Calculated properties

With PW6B95-D3(BJ)//ωB97X-D3(BJ), we obtain for the gas-phase reaction MoOF4 + Si(NH2)(OSiH3)3 → MoO(NH2)F3 + SiF(OSiH3)3 (second reactant: a molecular model of an amino group on oxide; surface modeled: silicon oxynitride) (remark: not checked against measurements) an activation enthalpy at 298 K relative to the separated reactants on the singlet surface of -20.3 kJ/mol.
With r2SCAN, we obtain for SiGe:Bi (F-43m, N_Bi = 7.3×10²⁰ cm⁻³, 3.12% of Ge sites) (periodically doped ordered alloy, neutral impurities, r2SCAN cell parameters from before doping, excluding SOC) (remark: not checked against measurements) a Fermi level position above the conduction band edge of the undoped host in the rigid-band approximation (RBA) at the same electron count of 0.234 eV and a DOS(E_F) of the pristine host under equivalent rigid-band electron doping of 4.9e+21 per eV per cm³.
With RPBE on rescaled rev-vdW-DF2 geometries, we obtain for W in place of one Si atom 2.7 Å below the Si-terminated hexagonal MoSi2(10-11) surface (remark: the same calculation in rev-vdW-DF2 missed its lab check on pure metals) a reaction energy ΔE for host + W(s) → W-substituted host + Si(s) of 1.95 eV and a segregation energy ΔE_seg referenced to a like site 4.5 Å beneath the surface (negative values favour this site) of -0.49 eV.
With B2GP-PLYP-D3(BJ)//ωB97X-D3(BJ), we obtain for the gas-phase dissociative electron attachment e⁻ + Re(OH) → Re + OH⁻ (remark: not checked against measurements; includes a large, rough spin-orbit shift) a thermodynamic threshold energy at 0 K of 1.82 eV.
Calculations on an O atom (bonded to 1 In and 2 Ga; 2.94 Å from the defect) at an O vacancy holding two H (charge 0; as two H on metals; the missing O was bonded to 2 In, 1 Ga and 1 Zn; nearest metals In at 1.6 Å, Ga at 1.8 Å, Zn at 2.7 Å, In at 3.3 Å and Ga at 3.8 Å) in amorphous InGaZnO_x (In/Ga/Zn molar ratio 1/3/2) with HSE06 on r²SCAN geometries (remark: such values missed their lab check; a learned potential made the glass; the structure isn't a minimum in HSE06; includes a lasting rearrangement of the glass) yield a C_Q(¹⁷O) of 4.56 MHz.
Calculations on the gas-phase dissociative electron attachment e⁻ + GeH3(NMe2) → GeH2(NMe2) + H⁻ with B2GP-PLYP-D3(BJ)//ωB97X-D3(BJ) (remark: not checked against measurements) yield a thermodynamic threshold energy at 0 K of 2.77 eV.
With r²SCAN+rVV10, we obtain for wurtzite GaN co-doped with Zn (16.7% of cation sites) and Ti (16.7% of cation sites) (fully relaxed, single Ga32Zn8Ti8N48 SQS) a cell volume per cation of 23.11 Å3, a c/a lattice parameter ratio of 1.615 and an average internal structural parameter u of 0.3787.
Calculations on an unsupported nanowire of diameter 1.21 nm with its axis along [100], made of cubic rhodium in Fm-3m (periodic cell of 32 atoms, current parallel to the wire, at 300 K) with RPBE on rescaled r²SCAN geometries (remark: not checked against measurements; functionals differ widely on its moments) yield a G_ball of 17.5 G₀, a ballistic conductance per unit area of 1.14 ×10¹⁵ S/m², a Sharvin conductance per unit area relative to the bulk value of 0.489 and a relative conductivity σ/σ_bulk (constant-τ approximation, same τ for both) of 0.246.
With HSE06, we obtain for a substitutional Ti dopant in diamond (carbon) (minimum-energy configuration at every charge state) (remark: a doubtful electronic state) a ΔE_f (q = +1, E_F = E_VBM) at a hydrostatic volume change ΔV/V_0 = -1.5% of 494 meV, a ΔE_f (q = +1, E_F = E_VBM) at a hydrostatic volume change ΔV/V_0 = +1.5% of -484 meV and a formation enthalpy change of the defect in charge state +1 with uniaxial loading along [110] to +1% strain, preferred orientation, Fermi energy at the valence-band edge of -360 meV.
With r²SCAN with spin–orbit coupling + Boltzmann transport with a constant mean free path, we obtain for HfRuGe in P-62m (r2SCAN structure) (remark: not checked against measurements) a [ρ(B) − ρ(0)]/ρ(0) (orbital, B ⊥ J, mean of three axes, Bλ = 100 T nm) of 1.1 %, a [ρ(B) − ρ(0)]/ρ(0) (orbital, B ⊥ J, mean of three axes, Bλ = 1000 T nm) of 50 %, an orbital contribution to the longitudinal magnetoresistance at Bλ = 100 T nm, averaged over x, y and z of 0.41 % and an orbital contribution to the longitudinal magnetoresistance at Bλ = 1000 T nm, averaged over x, y and z of 11 %.
With B2GP-PLYP-D3(BJ)//ωB97X-D3(BJ), we obtain for the gas-phase dissociative ionization e⁻ + n-C5H12 → nPr + C2H5⁺ + 2 e⁻ (parent molecule: pentane) (remark: this method's mean absolute error is over its lab check's limit) a thermodynamic threshold energy at 0 K of 11.69 eV.
With r²SCAN on r²SCAN+rVV10 geometries, we obtain for a freestanding nanosheet of polar Pmn2_1-phase HfO2 with (011) faces and 8 cation layers (indices referred to a 3.4 × 5.1 × 3.8 Å cell, clean surfaces, faces labeled by the as-cut polarization) (remark: not checked against measurements) a ΔE_bulk of the parent phase relative to the m-phase (P21/c) of 125.0 meV per cation.